Simulation summary

| crystal | space group | theory | DFT energy gap shift ΔEg on conversion to the rutile-type polymorph [eV] | ΔV/V_initial (initial phase → rutile phase) [%] |
|---|---|---|---|---|
| IrGe2 (iridium germanide) | Fm-3m | the relaxation of a second structure type (r²SCAN) | 0.00 | 15.9 |
| Ir-Sn compound IrSn2 | Fm-3m | the relaxation of a second structure type (r²SCAN) | 0.00 | 15.2 |
| fluorite-type Ga2Au | - | the relaxation of a second structure type (r²SCAN) | 0.00 | 16.6 |